First-principles data

When a Zr–vacancy defect pair (Zr(Hf)–V(O)) in baddeleyite-type HfO2 (charge -1, spin 1/2, on the O site with 4 Hf at a mean 2.20 Å, about C1 symmetry, nucleus: Hf with 7 O at 2.05 to 2.26 Å, 3.41 Å from the atom with the most spin) is calculated with PBEsol on HSE06 geometries (remark: hardly checked against measurements for such a metal; the orbital term is left out, and may be large; the isotropic part lacks core polarization), the ¹⁷⁷Hf Fermi contact hyperfine interaction is 9.04 MHz and the ¹⁷⁷Hf dipolar HFC A_dip (A∥ = A_iso + 2A_dip) is -0.23 MHz.

We ran DD-PBE0 on HSE06 geometries on Al on Zr's site next to Ta on Hf's site in HfZrO4 in Pc (polar orthorhombic phase, Hf and Zr in alternate (001) planes, charge -1, spin 1/2, about C1 symmetry, nucleus: Hf with 7 O at 2.04 to 2.25 Å, 3.49 Å from the atom with the most spin) (remark: hardly checked against measurements for such a metal; the isotropic part lacks core polarization) and found that its ¹⁷⁷Hf Fermi contact hyperfine interaction is 18.1 MHz and its ¹⁷⁷Hf dipolar HFC A_dip (A∥ = A_iso + 2A_dip) is 0.46 MHz.